Calculated properties

LaTeCl (P4/nmm)
functional: r2SCAN+rVV10
mean atoms-in-molecules (AIM) charge on La: 1.88 e
mean atoms-in-molecules (AIM) charge on Te: -1.11 e
mean atoms-in-molecules (AIM) charge on Cl: -0.76 e